DFT results

We ran r2SCAN ΔSCF on r2SCAN+rVV10 geometries on a Zr atom (in Cl3Zr; bonded to 3 Cl, and to 3 Ge of the surface) of the adsorbed product of the step ZrCl4 → ZrCl3* + Cl* on bare Ge(100), with buckled dimers (p(2×2)) (coverage 0.78 per nm²) (remark: not checked against measurements; the product may have lower forms; less sure for a transition metal in a compound) and found that its initial-state contribution to the Zr 3d5/2 core-level shift relative to Zr bonded to 4 Cl in gas-phase ZrCl4 is -0.96 eV.